{"compound": "WFe2Al", "space_group": "P4/mmm", "system": "(110) slab, 16.1 Å film", "method": "HSEsol", "density of states within about 0.2 eV of the Fermi level [states/eV per atom]": 0.270}
{"compound": "Ba3Ti2MnO9", "space_group": "P-3m1", "system": "neutral point defect Li_{i}, 45-atom cell", "method": "PBEsol", "net spin moment of the cell [μB]": 8, "largest spin moment on one atom [μB]": 2.277}
{"compound": "V3B2", "space_group": "P4/mbm", "method": "r2SCAN", "density of states within about 0.2 eV of the Fermi level [states/eV per atom]": 0.330}
{"compound": "V3Pd4", "space_group": "P6/mmm", "system": "neutral point defect O_{i}, 28-atom cell, Pd-rich", "method": "HSE06", "remark": "doubtful: it includes the strain energy of another functional's geometry", "defect formation energy [eV]": -2.38}